DFT results

DFT-r2SCAN run on Li2PbGeS4 (#113) finished: calculated density = 3.922 g cm⁻³, average nearest-neighbor distance ⟨dNN⟩ = 2.418 angstrom, lattice parameter a = 5.823 angstrom, c = 10.54 angstrom; vs lab value: Li2PbGeS4 (tetragonal, I-42m): density 4.244 g/cm³ (173 K, calculated from X-ray cell)
DFT-PBE run on CdMnBi2 (#129) (remark: not the ground state) finished: net spin moment = 0.9 μB per atom
DFT-r2SCAN run on Hf2ZrC3 (#63) finished: density of states within about 0.4 eV of the Fermi energy = 0.118 states/eV per atom
MACE-MPA-0 (machine-learned potential) run on AuLiTe4 (#13) finished: average volume per atom = 30 Å³ per atom
DFT-PBEsol run on Na2SrCdSb2 (Pmc21) (remark: without LO-TO splitting) finished: top zone-centre optical mode = 189 cm-1
DFT-PBE run on Si-II finished: lowest zone-centre optic mode frequency (negative when imaginary) = 132.4 cm-1
DFT-PBEsol run on MgSnN2 (#166) finished: lowest zone-centre optic mode frequency (negative when imaginary) = 189.9 cm-1, mean electronic dielectric constant ε∞ = 6.661, long-wavelength index of refraction (isotropic average) = 2.581, optical anisotropy Δn (ne − no) = -0.200
PBE+D3(BJ) run on Cu2ZnSnS3Se (#1), P1 order with 42% unlike pairs (remark: doubtful: it includes the strain energy of another functional's geometry) finished: formation energy per atom = -0.5 eV per atom
DFT-PBE run on Pb2ZrTiO6 (#123) finished: average volume per atom = 14 Å³ per atom
SCAN run on ScBi2AlO6 (#146), +1% biaxial strain in the (0001) plane finished: electron effective mass m* = 0.55 m_0
GW (G0W0@PBE) run on Al2O3 (#160) finished: calculated E_gap = 6.6 eV; vs lab value: Al2O3 (phase not stated): band gap 9.0 eV (approximate)
PET-OMAD-S (machine-learned potential) run on ordered Si0.125Ge0.875 (#156) finished: lowest zone-centre optic mode frequency (negative when imaginary) = 49.46 cm-1
RPBE run on YMn2Ge2C (#123), no spin (remark: doubtful: it includes the strain energy of another functional's geometry) finished: total energy relative to the ferromagnetically initialized calculation = 32.11 meV per Mn atom
Buckingham (force field) run on TiO2 (#227), -2.4% uniaxial strain along [001] finished: strain energy Es = 0.668 meV per atom, uniaxial stress σ (positive in tension) = -0.336 GPa
AM05 run on CrN (#187), +2.4% biaxial strain in the (11-20) plane, other dimensions held finished: calculated E_gap = 0.0 eV
optB88-vdW run on KHgCl3 (Pm-3m) finished: bulk elastic modulus = 34 GPa
B3LYP run on In3PSb2 (#119), +1.5% biaxial strain in the (001) plane, other dimensions held finished: calculated E_gap = 0.3 eV
r2SCAN+D3(BJ) run on SnMgO2 (#8) (remark: doubtful: it includes the strain energy of another functional's geometry) finished: formation energy per atom = -2.1 eV per atom
PBE+U run on Zn2FeGaO5 (#194) finished: formation energy per atom = -1.8 eV per atom
DFT-PBE run on B2NP (#115), Pm order with 67% unlike pairs finished: calculated density = 3.154 g cm⁻³, average nearest-neighbor distance ⟨dNN⟩ = 1.740 angstrom
DFT-PBE run on ordered AlP0.625As0.375 (#6) finished: formation energy per atom = -0.6 eV per atom
DFT-PBE run on NiWMoAl (#216) finished: C44 = 75.61 GPa, direction-averaged Drude plasma frequency = 4.204 eV, (ρλ)_avg over directions = 10.00 10⁻¹⁶ Ω m², Voigt-Reuss-Hill Poisson ratio ν_VRH = 0.395, polycrystalline longitudinal elastic wave velocity vl = 5.069 km s⁻¹, speed of sound (shear waves, polycrystal) = 2.115 km s⁻¹
DFT-PBE run on SnPbSi2O8 (#47) finished: formation energy per atom = -1.6 eV per atom
HSE06@PBE run on CdPdO2 (#53) finished: calculated Eg (direct) = 2.289 eV
DFT-PBEsol run on Ti2TaVO8 (#25), +1.5% shear strain between [100] and [001] finished: net spin moment = 0.1 μB per atom
DFT-r2SCAN run on In2Ga3AlAs6 (#1), -1.2% biaxial strain in the (001) plane finished: electron effective mass m* = 0.06 m_0
GW (G0W0@PBEsol) run on ordered Mg0.5Cd0.5Te (#156), +1.5% biaxial strain in the (0001) plane finished: calculated E_gap = 2.1 eV
DFT-PBE run on CuSn4 (#68), +1% biaxial strain in the (001) plane finished: longest Sn bond length in the first coordination shell = 3.386 angstrom, ε⊥ (normal to the (001) plane) = -0.722 %
DFT-PBEsol run on Ba2TiSnO6 (#38) finished: lattice parameter a = 8.055 angstrom, length of lattice vector b = 5.774 angstrom, c = 5.795 angstrom, calculated density = 6.620 g cm⁻³, average nearest-neighbor distance ⟨dNN⟩ = 2.125 angstrom
PBE+D3(BJ) run on TaMoS2Te2 (#187) finished: density of states within about 0.2 eV of the Fermi energy = 0.584 states/eV per atom
DFT-PBEsol run on CoAl4 (R-3m) finished: density of states within about 0.2 eV of the Fermi energy = 0.488 states/eV per atom, spin polarization near EF = -19.13 %, highest spin magnetic moment among all atomic sites = 0.651 Bohr magnetons
DFT-PBEsol run on TiTa3O8 (P2/m) finished: net spin moment = 0.0 μB per atom